(100) Ga2AlP3 surface (C2), 17.3 Å thick film | DFT-PBEsol | conduction band minimum below the vacuum level: 4.4 eV